First-principles data

r²SCAN+rVV10 gives a shorted capacitor of wurtzite Al0.67Sc0.33N (0001) on Mo(110) and under Ti-ended TiN(111) (8 cation planes thick, ordered alloy with zigzag chains of the rarer cation, bcc Mo and rock-salt TiN strained to fit the film, abrupt single-domain model, polarized away from the top interface, planes counted from the interface that the polarization points away from) (remark: not checked against measurements; the top electrode is strained by up to 5.6%) an average cation Bader charge in cation layer 7 of 2.22 e and an average cation Bader charge in cation layer 8 of 2.03 e.
r²SCAN+rVV10 predicts that the RhAl/Al0.67Sc0.33N/RhAl stack in short circuit ((0001)-oriented wurtzite film, Rh-terminated (001) electrodes) (8 cation planes thick, ordered alloy with zigzag chains of the rarer cation, CsCl-type RhAl strained to fit the film, abrupt single-domain model, polarized from bottom to top, with one N moved from the film's outermost layer into the electrode at the top interface, one per 83 Å², neutral cell, planes counted from the interface that the polarization points away from) (remark: not checked against measurements; the electrode is strained by up to 5.3%) has an average cation Bader charge in cation layer 7 of 2.22 e and an average cation Bader charge in cation layer 8 of 2.08 e.
r²SCAN+rVV10 gives wurtzite Ga0.67Sc0.33N(0001) sandwiched between short-circuited B-terminated ZrB2(0001) electrodes (8 cation planes thick, ordered alloy with zigzag chains of the rarer cation, AlB2-type ZrB2 strained to fit the film, abrupt single-domain model, planes counted from the interface that the polarization points away from) (remark: not checked against measurements) an average cation Bader charge in cation layer 7 of 1.69 e and an average cation Bader charge in cation layer 8 of 1.58 e.
r²SCAN+rVV10 gives a wurtzite Al0.67Sc0.33N(0001) film sandwiched between two Pd(110) electrodes under short-circuit boundary conditions (8 cation planes thick, ordered alloy with zigzag chains of the rarer cation, fcc Pd strained to fit the film, abrupt single-domain model, planes counted from the interface that the polarization points away from) (remark: not checked against measurements; the electrode is strained by up to 5.6%; an electrode reconstructed) an average cation Bader charge in cation layer 7 of 2.23 e and an average cation Bader charge in cation layer 8 of 2.16 e.